Simulation summary

With PBEsol ΔSCF on HSE06 geometries, we obtain for a Ga atom (bonded to 3 N at 1.87 to 1.89 Å and 1 H at 1.91 Å; bonded to the added H; 3.5 Å into the Al0.25Ga0.75N from the interface at the N face (000-1) of Al0.25Ga0.75N) at interstitial H (charge +1; 5.4 Å into the Al0.25Ga0.75N from the interface at the N face (000-1) of Al0.25Ga0.75N) in a stack of Al2O3/Al0.25Ga0.75N(0001) interface (remark: atoms' shifts narrowly missed their lab check; one small model of the interface; the glass has partly ordered) a Ga 2p core-level shift relative to the mean binding energy inside defect-free Al0.25Ga0.75N of 1.29 eV, an initial-state Ga 2p CLS vs. the mean line of the defect-free Al0.25Ga0.75N interior of 1.37 eV and a Ga 2p CLS, final-state term (zero at the mean line inside defect-free Al0.25Ga0.75N) of -0.08 eV.
Calculations on the reaction H2* + I* → HI* + H* on Si-terminated Mo5Si3(110) with r²SCAN+rVV10//rev-vdW-DF2 (remark: the same calculation in rev-vdW-DF2 missed its lab check) yield an activation energy relative to the separately adsorbed reactants of 1.40 eV.
With HSE06, we obtain for the point defect Nb_Pb in orthorhombic PbZrO3 in Pbam, #55 (4h site, CN = 8 (O), d_avg = 2.73 Å) (remark: less sure for a partly filled d or f shell; a charge may not be stable; the host's gap is unsure) a transition level ε(+3/+2) measured from the VBM of 2.67 eV, a transition level ε(+3/+2) measured down from the CBM of 1.26 eV, a transition level ε(+2/+1) measured from the VBM of 2.79 eV and a transition level ε(+2/+1) measured down from the CBM of 1.14 eV.
Calculations on an O atom (neighbours Ga at 1.87 Å (which has 5 O), Ga at 2.11 Å (3 O), In at 2.23 Å (6 O), In at 2.30 Å (5 O); 2.84 Å from the defect) at an O vacancy holding one H (charge -1; as H on metal; the missing O was bonded to 3 In and 1 Ga; nearest metals Ga at 1.9 Å, In at 2.4 Å, In at 2.6 Å, In at 2.7 Å and In at 3.1 Å) in amorphous indium gallium oxide with an atomic In:Ga ratio of 1:1 with r²SCAN (remark: not checked against measurements; a learned potential made the glass; it may ionize in a larger cell; metals trap two of the electrons, and in HSE06 such forms are almost never as stable as charge +1; includes a lasting rearrangement of the glass; without the cell's charged background, about 0.2 eV higher per unit of positive charge; with the core hole its sign may differ) yield an initial-state O 1s core-level binding energy shift relative to the O average in the defect-free film of 0.53 eV and an initial-state O 1s core-level binding energy shift relative to the same atom in the defect-free structure of 0.86 eV.
With G0W0@ωB97X-D3(BJ)//ωB97X-D3(BJ), we obtain for gaseous AlHPh (name: hydrido(phenyl)aluminium) (remark: not checked against measurements) a binding energy of occupied level 13, counted from the highest, with levels of like energy grouped of 15.5 eV, a binding energy of occupied level 14, counted from the highest, with levels of like energy grouped of 17.2 eV, a binding energy of occupied level 15, counted from the highest, with levels of like energy grouped of 19.4 eV, a binding energy of occupied level 16, counted from the highest, with levels of like energy grouped of 23.4 eV and a binding energy of occupied level 17, counted from the highest, with levels of like energy grouped of 26.2 eV.
Calculations on the point defect H_Se in zincblende ZnSe in F-43m, #216 (q = +1, H relaxed off-site, no electron–phonon scattering, defect density 1e20 cm⁻³) with r²SCAN + T-matrix and Boltzmann transport (remark: this method missed its lab check on dopants that give free carriers; the defect's scattering is probably a little low) yield a lattice thermal conductivity (LTC) at T = 200 K of 13.2 W m-1 K-1, a lattice thermal conductivity (LTC) at T = 400 K of 7.88 W m-1 K-1 and a lattice thermal conductivity (LTC) at T = 600 K of 5.58 W m-1 K-1.
With HSE06, we obtain for the (C_Al + Zr_Al) complex in alpha-Al2O3 (charge +1, spin 1/2, about C3 symmetry, nucleus: Al with 6 O at 1.82 to 2.14 Å, 3.19 Å from the atom with the most spin, mean of 3 alike) (remark: this charge is never the stable one; the isotropic part lacks core polarization) a ²⁷Al Fermi contact coupling A_iso of 11.8 MHz and a b(²⁷Al) = (A_∥ − A_iso)/2 of 1.35 MHz.
Calculations on the etch step Cl2(g) → Cl (on 1 Hf and 1 O) + Cl (on 1 Hf), with the surface's Hf-O parted (Cl2 breaking its Cl-Cl bond) on bare monoclinic HfO2(-111) (1.31 nm² cell) with ωB97M-V//r²SCAN+rVV10 (remark: not checked against measurements; a higher saddle may lie on the way; the saddle covers only a later part of the step; the saddle covers only part of the step) yield an activation barrier in the reverse direction of 0.57 eV.
With r²SCAN on HSE06 geometries, we obtain for the (C_O + F_O) complex in ordered Hf0.5Zr0.5O2 in Pc, #7 (polar orthorhombic phase, Hf and Zr in alternate (001) planes, charge 0, spin 1/2, on the O site with 1 Hf and 2 Zr at a mean 2.11 Å and the O site with 2 Hf and 2 Zr at a mean 2.19 Å, about C1 symmetry, nucleus: O with 2 Hf at 2.12 to 2.23 Å and 2 Zr at 2.15 to 2.27 Å, 2.55 Å from the atom with the most spin) (remark: this charge is never the stable one) an oxygen-17 quadrupole coupling constant (QCC) of -1.15 MHz and a ∫(ρ↑ − ρ↓) dV over the atom's Voronoi cell of 0.057 electrons.
Calculations on a surface Ge atom (bonded to 2 Cl, Si and Ge; 2.1 Å below the adsorbate-free surface's top heavy atom) beside intact adsorbed O2 on Si0.5Ge0.5(100)-(2×1), with one Cl on each dimer atom (coverage 0.82 per nm²) with HSE06 ΔSCF on r²SCAN+rVV10 geometries (remark: one random arrangement of the alloy; a 3p hole stands in for the 3d one; at best metastable, as a reacted form is lower; a bond of the surface opens; less sure, as electrons probably drifted into a level that the hole pulls down) yield an E_B(Ge 3d5/2) (adsorbate-free surface E_vac = 0, calibrated to one experimental line) of 36.84 eV and a Ge 3d5/2 chemical shift referenced to the substrate's own Ge 3d5/2 line of 1.73 eV.
Calculations on the reaction CH3CH2I* → C2H5* + I* on Rh(111) precovered with 2.5 Me-amd per nm² (1.57 nm² cell, Me-amd: N,N'-dimethylacetamidinate) with r²SCAN+rVV10//rev-vdW-DF2 (remark: the same calculation in rev-vdW-DF2 missed its lab check on clean surfaces' barriers; the slab's lower magnetic state isn't used) yield a transition-state energy relative to the adsorbed reactant of 0.31 eV and a reverse E_a relative to isolated adsorbed products of 2.03 eV.
Calculations on the surface reaction AlH(CH3)2(a) → AlH(CH3)(a) + CH3(a) on Al-terminated Al3Ti(110) with Br preadsorbed at 8.6 atoms nm⁻² (lateral cell area: 1.4 nm²) with RPBE//rev-vdW-DF2 (remark: the layer has a lower arrangement that the search missed; the barrier may be far too high, as the path may not begin at the reactant's lowest pose; the surface itself rearranges; counts from the reactant's rearranged layer; may include a further rebuilding of the surface; only an estimate, as no saddle converged; it binds differently on the clean surface; the clean surface's value is doubtful) yield a change in apparent activation energy relative to the clean surface, both measured from the gas phase of 2.57 eV.